PBEsol run on Ta3CN2 (space group Imm2), Imm2 configuration, 50% heteroatomic pairs finished: density of states N(E) averaged over approximately E_F ± 0.4 eV = 0.394 states/eV per atom
PBE run on In4Ga2As3Sb3 (space group Amm2), shear strain of +6.75% between the [100] and [010] directions finished: density of states N(E) averaged over approximately E_F ± 0.4 eV = 0.329 states/eV per atom, energy difference ΔE with respect to the unstrained lattice = 10.74 meV/atom, shear stress = 1.869 GPa
PBEsol run on LaBi2 (space group Cmce), (010) in-plane biaxial strain of +2% (remark: doubtful) finished: density of states N(E) averaged over approximately E_F ± 0.4 eV = 0.450 states/eV per atom
r2SCAN+D3(BJ) run on WMo2VS8 (space group Imm2), (010) in-plane biaxial strain of -3.6% finished: density of states N(E) averaged over approximately E_F ± 0.4 eV = 0.235 states/eV per atom, energy difference ΔE with respect to the unstrained lattice = 43.87 meV/atom, average in-plane normal stress (+ tensile, − compressive) = -11.72 GPa
revPBE run on Sn2SiGeSe8 (space group P-1), at 2 GPa finished: density of states N(E) averaged over approximately E_F ± 0.4 eV = 0.257 states/eV per atom
LAK run on ordered Ta0.5Nb0.5C (space group P-6), (0001) in-plane biaxial strain of -2.4% finished: density of states N(E) averaged over approximately E_F ± 0.4 eV = 0.385 states/eV per atom
rev-vdW-DF2 run on Sr3Co2S5Cl2 (space group I4/mmm) (remark: doubtful) finished: density of states N(E) averaged over approximately E_F ± 0.4 eV = 0.566 states/eV per atom
GFN1-xTB (tight binding) run on TaSi7C8 (space group R3m), +0.8% [0001] uniaxial strain (remark: doubtful: the average over energy may be far from the value at the Fermi level itself, and can even change the other way) finished: density of states N(E) averaged over approximately E_F ± 0.4 eV = 0.155 states/eV per atom
PBE run on ordered W0.75Mo0.25Ge0.25Si1.75 (space group Imm2), (001) in-plane biaxial strain of +2.4% finished: density of states N(E) averaged over approximately E_F ± 0.4 eV = 0.136 states/eV per atom
rVV10 run on CdSn5Se6 (space group Cmm2) finished: density of states N(E) averaged over approximately E_F ± 0.4 eV = 0.225 states/eV per atom
SCAN run on CrPdOSe (space group Pm) finished: density of states N(E) averaged over approximately E_F ± 0.4 eV = 0.465 states/eV per atom, largest atomic spin magnetic moment = 2.692 μ_B
LAK run on WIr3O8 (space group R-3) finished: density of states N(E) averaged over approximately E_F ± 0.4 eV = 0.269 states/eV per atom
PBE run on ZrCoAs (space group P4/nmm) finished: density of states N(E) averaged over approximately E_F ± 0.4 eV = 0.804 states/eV per atom, total energy with respect to the F-43m-ordered phase = 616.9 meV/atom
PBE run on FeGe2 (space group Fmmm), (001) in-plane biaxial strain of -2% finished: density of states N(E) averaged over approximately E_F ± 0.4 eV = 0.514 states/eV per atom, largest atomic spin magnetic moment = 1.190 μ_B [experiment: unstrained FeGe2 (I4/mcm): ordered moment = 1 μB (for Fe, 4.2 K, approximate)]
PBE run on Hf5TiN6 (space group P4/mmm), +1% [100] uniaxial strain finished: density of states N(E) averaged over approximately E_F ± 0.4 eV = 0.336 states/eV per atom
PBE run on TiCo6Ge3Si3 (space group P3m1) finished: density of states N(E) averaged over approximately E_F ± 0.4 eV = 0.753 states/eV per atom, spin polarisation near the Fermi level = -0.83 %, largest atomic spin magnetic moment = 0.180 μ_B
PBE run on Ru (space group I4/mmm) finished: density of states N(E) averaged over approximately E_F ± 0.4 eV = 1.996 states/eV per atom
PBE run on TiPt3Al8 (space group C222), at the lattice parameters of TiCu3Al8 finished: density of states N(E) averaged over approximately E_F ± 0.4 eV = 0.475 states/eV per atom
rSCAN run on Hf2Zr4CB5 (space group P3m1), -3% [0001] uniaxial strain finished: density of states N(E) averaged over approximately E_F ± 0.4 eV = 0.473 states/eV per atom
PW91 run on TiNb (space group Cmmm) finished: density of states N(E) averaged over approximately E_F ± 0.4 eV = 1.620 states/eV per atom
revPBE run on NbW3S8 (space group P-6m2) (remark: doubtful: the average over energy may be far from the value at the Fermi level itself, and can even change the other way) finished: density of states N(E) averaged over approximately E_F ± 0.4 eV = 0.186 states/eV per atom
PBE run on HfWO4 (space group Pmn21) finished: density of states N(E) averaged over approximately E_F ± 0.4 eV = 0.347 states/eV per atom
PBEsol run on NbMnB4 (space group Pmmm), +3% uniaxial strain along [010], other dimensions held finished: density of states N(E) averaged over approximately E_F ± 0.4 eV = 0.418 states/eV per atom, largest atomic spin magnetic moment = 2.157 μ_B, energy difference ΔE with respect to the unstrained lattice = 9.645 meV/atom, stress along the uniaxial loading direction (positive for tension) = 11.47 GPa
LDA run on Rh5PtB6 (space group R32), (0001) in-plane biaxial strain of +1% finished: density of states N(E) averaged over approximately E_F ± 0.4 eV = 0.239 states/eV per atom